1. L11 PtCu (space group R-3m), at 6 GPa: MEAM (force field) lowest optical-branch frequency at the BZ center (negative for an imaginary mode) 105.0 cm-1
2. Cu2MnSiSe4 (space group I-42m), +1.6% (001) biaxial strain, out-of-plane dimension fixed: HSE06 hybrid DFT total magnetic moment per atom 0.62 μB/atom